First-principles data

1. a-HfO2 surface, F surface density 6.7 nm⁻², reaction Hf(C2H5)* + F* + Zn(C2H5)2(g) → Hf(C2H5)2* + ZnF(C2H5)(g) at a top Hf atom (originally bonded to 5 F and 1 O), A = 1.19 nm² per surface cell: rev-vdW-DF2//r2SCAN+rVV10 (remark: not checked against measurements; a state may be metastable; one patch of a glass that a learned potential made; the surface is metastable, as it has a lower form) energy change on ligand uptake 1.37 eV
2. otherwise unpassivated Ge(001)-(2×1), reaction In(CH3)2* → InCH3* + CH3* (decomposition of an adsorbed fragment; the group's CH3 moves to a surface Ge atom that is bonded to its site, and its In atom bonds to a surface Ge atom that is two bonds from its site) at neighbouring atoms of two dimers in one row (Ge-In(CH3)2 and Ge-CH3), lateral cell area of 2.56 nm²: HSE06-D3(BJ)//r2SCAN+rVV10 (remark: r2SCAN+rVV10 missed its lab check on barriers; a lower path may exist; the surface rearranged as it relaxed) forward reaction barrier, E_a,fwd 0.77 eV, reverse barrier 1.72 eV
3. Si(110), with one H on each top Si atom, after replacing 9.6 H per nm² by Br, removal of one surface atom as SiBr(g), 1.25 nm² cell: RPBE//r2SCAN+rVV10 (remark: not checked against measurements; a rebuilt layer, which a real surface needn't reach; an upper bound) removal energy at the easiest site found, with any ligands taken from the surface 3.92 eV
4. low-density a-InGaZnO4 (ρ = 5.24 g/cm³), Zn atom (neighbours O at 1.97, 1.98, 2.09 and 2.12 Å; nearest metal Zn at 3.03 Å), pristine, quenched model 6: LAK ΔSCF on r2SCAN geometries (remark: not checked against measurements; a learned potential made the glass) Zn 2p BE shift vs. mean Zn BE of the defect-free film 0.23 eV
5. β-trisilicon tetranitride, Mn atom occupying a Si lattice site (Mn_{Si}), minimum-energy configuration at every charge state: hybrid DFT (HSE06) (remark: not checked against measurements) defect relaxation volume for q = 0 4.3 Å^3
6. pristine ruthenium (0001) substrate, surface Ru atom (bonded to 9 Ru, and to Cl of the adsorbate; level with the adsorbate-free surface's top heavy atom; one of 6 alike) beside the adsorbed product of the step MoO2Cl* → MoO2* + Cl* (earlier: MoO2Cl2 dissociates at its bond to Cl), at a coverage of 0.99/nm²: r2SCAN+rVV10 (remark: the product may have lower forms) length of the shortest ruthenium–ruthenium bond 2.59 Å, longest Ru–Ru bond length 2.72 Å, Ru–Cl bond length to the adsorbate 2.46 Å
7. gas-phase electron-impact dissociative ionization SiCl(OH)3 + e⁻ → Cl⁺ + Si(OH)3 + 2e⁻: ωB97M-V//ωB97X-D3(BJ) (remark: not checked against measurements) thermodynamic energy threshold E_thr at 0 K 18.14 eV
8. isolated Al atom on a suspended pristine 1H-WS2 monolayer: rev-vdW-DF2 on r2SCAN+rVV10 geometries (remark: the same calculation in r2SCAN+rVV10 missed its lab check) binding energy at the most stable site, relative to the free atom (positive = bound) 1.04 eV, transition-state energy for penetration relative to the free atom 3.51 eV
9. clean (110) surface of tungsten, reaction [C4H10O3P]H* + MoCl5 → [C4H10O3P]MoCl4* + HCl at a full inhibitor layer of butylphosphonic acid (bound by BuPO3H2 → PC4H10O3* + ½ H2; 5.4 per nm²), 1.48 nm² periodic slab, gas held at 10 Pa: transition-state theory on optB88-vdW//r2SCAN+rVV10 (remark: not checked against measurements; each molecule is taken to wait as the bound ion; from a constrained structure, not a true saddle; the adsorbed precursor is ionized, so this holds only at about one per cell; with estimated vibrations) log10 of net reaction events per site per second at 250 °C, disregarding competing reactions -14.2, log10 of net reaction events per site per second at 400 °C, disregarding competing reactions -8.6, log10 of net reaction events per site per second at 550 °C, disregarding competing reactions -6.5
10. protolysis transition state (TiI4 + (CH3)2NNH2 → Ti(CH3N(CH3)NH)I3 + HI, gas phase), via the spin-singlet route: ωB97X-D3(BJ) imaginary-mode wavenumber (magnitude) 37 1/cm, overall charge on the first reactant's atoms by Hirshfeld (stockholder) partitioning -0.44 e
11. Li-Pd-Ga compound Li2PdGa (space group #216): r2SCAN with spin–orbit coupling (remark: not checked against measurements) electron-phonon coupling strength λ 0.436, transport electron-phonon coupling constant λ_tr 0.453, logarithmic average phonon frequency ω_log 14.3 meV
12. surface reaction Ta(NH2)F3(a) → Ta(NH)F3(a) + H(a) on the N termination of ε-TaN(10-11): r2SCAN+rVV10//rev-vdW-DF2 (remark: this method puts whole depositions too far uphill) reaction energy relative to isolated adsorbed species, without coadsorbate interactions -1.12 eV
13. gas-phase dissociative ionization e⁻ + TaF5(OMe2) → TaF4(OMe2) + F⁺ + 2 e⁻: ωB97M-V//ωB97X-D3(BJ) (remark: not checked against measurements) thermodynamic energy threshold E_thr at 0 K 23.71 eV
14. adsorbed H2 on the Si-terminated (011) facet of IrSi (axes chosen so that b < a < c): rev-vdW-DF2 (remark: this method missed its lab check on binding energies) harmonic ΔG_ads at 200 °C, 10 Pa 0.66 eV, harmonic ΔG_ads at 300 °C, 10 Pa 0.80 eV, harmonic ΔG_ads at 400 °C, 10 Pa 0.93 eV
15. Rb-Au-In compound RbAu4In6 (space group #187), geometry optimized at the r²SCAN level: PBEsol + Boltzmann transport with a constant mean free path (remark: the same calculation in r2SCAN missed its lab check) effective carrier density derived from the magnitude of the averaged Hall coefficient at 295 K 1.79 ×10²² cm⁻³, ratio of Hall mobility to mean free path (in nm) at 295 K 1.98 cm²/Vs
16. a-Al2O3 with an OH site density of 7.2 sites/nm², MoCl5 adsorbed on a full inhibitor layer of hexafluoroacetylacetone (enol) (bound by Hhfac + OH* → C5HO2F6* + H2O; 2.7 per nm²), 1.11 nm² periodic slab, gas held at 10 Pa: transition-state theory on optB88-vdW//r2SCAN+rVV10 (remark: not checked against measurements; one patch of a glass that a learned potential made; the slab has a lower form; with estimated vibrations) log10 of the equilibrium fractional coverage by the intact molecule at 400 °C, ignoring reactions -8.7
17. gas-phase dissociative ionization e⁻ + GeMe3(acac) → GeMe3⁺ + acac + 2 e⁻, acac: acetylacetonato: PBE0-D3(BJ)//ωB97X-D3(BJ) (remark: not checked against measurements) thermodynamic energy threshold E_thr at 0 K 9.47 eV
18. the reaction MoCl5* + BH2* → MoCl4* + BH2Cl* on Mo(111): optB88-vdW//rev-vdW-DF2 (remark: this method puts whole depositions too far uphill) reaction energy relative to isolated adsorbed species, without coadsorbate interactions 0.29 eV
19. the reaction CH2C* + O* → CHC* + OH* on Ni(111): RPBE//rev-vdW-DF2 (remark: not checked against measurements) reaction energy relative to isolated adsorbed species, without coadsorbate interactions 0.34 eV
20. β-gallia (space group #12), migration of the Pd interstitial, path: the lowest for long-range travel along one line, charge +2: hybrid DFT (HSE06) (remark: a rival form or path lies close; not checked against measurements) migration volume ΔV_m = ∂E_m/∂P 2.5 Å^3, strain derivative of the migration barrier for biaxial strain in the (001) plane (tensile positive) -115 meV/%, dE_m/dε (uniaxial stress ∥ [100], tensile ε > 0) -56 meV/%
21. adsorbed SiHF on Co/Si-terminated CoSi(100): rev-vdW-DF2 (remark: this method missed its lab check) formation energy w.r.t. HF(g) + SiH4(g) + H2(g) -1.95 eV
22. bare rutile SnO2(110), recoil ejection of O from the surface, kick along the outward normal to the O atom, which has 2 O-Sn bonds to the surface and is outermost, 1.29 nm² cell at 0 K: DFT (r2SCAN) mean length of its O-Sn bonds to the surface (before the kick) 1.98 Å, net atomic charge from Bader analysis of the O atom about to be kicked -1.19 e, average net atomic charge (Bader) per Sn atom bonded to it before the recoil is applied 2.51 e
23. ordered Hf0.5Zr0.5O2 (space group #7), Pt atom occupying a Hf lattice site (Pt_{Hf}), spin-polarized, total moment 0 μB at charge state -2 and 1 μB at charge state -3, not the lowest-energy structure but a metastable one at charge state -2: DD-r2SCAN (remark: it has rearranged away from the named sites; one charge is never the lowest (negative U); such barriers missed their lab check, and real ones can be far lower) electron capture barrier from Marcus theory (initial charge state -2) 0.00 eV
24. gas-phase reaction CoCp(CO) + SiH3OH → CoH(OSiH3)Cp(CO), second reactant: a molecular model of a lone silanol, in its smallest model; surface modeled: silica: ωB97X-D3(BJ) entropy of activation at 298 K and 1 bar relative to the separated reactants on the triplet path -159.1 J/(mol K), ZPE(TS) − ZPE(separated reactants) for the triplet channel -9.2 kJ mol⁻¹
25. aqueous speciation reaction [Sn(OH)4(H2O)2] + HF = [SnF(OH)3(H2O)2] + H2O: PBE0-D3(BJ)/SMD//B3LYP-D4 with no outer waters (remark: not checked against measurements, and ωB97M-V/SMD's mean absolute error on binding constants is 8.1 log units) log K_eq at 25 °C 8.3
26. alpha-quartz silicon(IV) oxide, Ge-P pair (Ge_{Si}–P_{Si}), charge 0, spin 1/2, about C1 symmetry, nucleus: O with 1 Si at 1.60 Å and 1 Ge at 1.78 Å, 1.78 Å from the atom with the most spin, the lower in isotropic coupling's size of 2 such: r2SCAN on HSE06 geometries (remark: this charge is never the stable one) nuclear quadrupole coupling constant of ¹⁷O -5.86 MHz, ∫(ρ↑ − ρ↓) dV over the atom's Voronoi cell 0.046 electrons
27. wurtzite GaN with Zn on 12.5% of the cation sites and Zr on 12.5% of the cation sites, stress-free, one quasi-random Ga36Zn6Zr6N48 cell, single domain: DFT-LDA (remark: the same calculation in r2SCAN+rVV10 missed its lab check) d33 10.4 pm/V, d31 -4.2 pm/V, d15 -3.8 pm/V, effective piezoelectric coefficient d33,f of a clamped film along c 6.74 pm/V
28. the gas-phase reaction GeMe3(SH) → GeMe3 + SH: ωB97M(2)//PBE0-D3(BJ) (remark: not checked against measurements) bond dissociation enthalpy at 298 K 354.0 kJ mol⁻¹
29. amorphous multicomponent oxide with In, Ga and Zn cations in a mole ratio of 2:1:2, Zn atom (bonded to 5 O; 3.14 Å from the defect) at interstitial H (charge -1; as a hydroxyl; nearest metals Zn at 2.5 Å, In at 2.7 Å, Ga at 2.7 Å, Ga at 2.9 Å and Ga at 3.0 Å): DFT (r2SCAN) (remark: such values missed their lab check; a learned potential made the glass; it may ionize in a larger cell; metals trap two of the electrons, and in HSE06 such forms are almost never as stable as charge +1; includes a lasting rearrangement of the glass) nuclear quadrupole coupling constant C_Q of ⁶⁷Zn -15.5 MHz, electric-field-gradient (EFG) asymmetry η 0.36
30. amorphous In-Ga-Zn oxide (In:Ga:Zn = 1:4:1), Ga atom (bonded to 4 O at 1.83 to 1.95 Å), defect-free, quenched sample 2: HSE06 on r2SCAN geometries (remark: such values missed their lab check; a learned potential made the glass; the sign means little, as η is near 1) ⁷¹Ga quadrupolar coupling constant C_Q 17.7 MHz
31. the gas-phase dissociative ionization e⁻ + ZrFCl → ZrF + Cl⁺ + 2 e⁻: ωB97M-V//ωB97X-D3(BJ) (remark: not checked against measurements; a ground state's spin is unsure) thermodynamic energy threshold E_thr at 0 K 18.10 eV
32. monoclinic ZrO2 (space group P21/c), Re on Zr's site, in its lowest form at each charge: DD-r2SCAN (remark: not checked against measurements) defect relaxation volume for q = 0 -0.2 Å^3